Simulation summary

crystal, space group, method, result
cubic Co3PtN (cobalt platinum nitride), Pm-3m, r2SCAN, interband imaginary permittivity ε″ at 3 eV 11; interband imaginary permittivity ε″ at 5 eV 10
orthorhombic BaSrAuGe2Si, Fmmm, r2SCAN, average Bader volume per Ba atom 26.6 Å³; average Bader volume per Sr atom 20.7 Å³; average Bader volume per Au atom 29.8 Å³; average Bader volume per Ge atom 27.1 Å³; average Bader volume per Si atom 24.5 Å³